| compound | case | functional | remark | (-1/+1) level's depth below the conduction band minimum [eV] |
|---|---|---|---|---|
| N_O defect in a-Ga-Zn-O (Ga/Zn = 1/2) | at an O site with original Zn–O bond lengths of 1.95, 1.97, 2.00 and 2.02 Å | HSE06 (relaxed in HSE06) | a learned potential made the glass; not checked against measurements, and a related check on crystals missed; the RPA puts such levels lower in energy; one site in one model | 1.03 |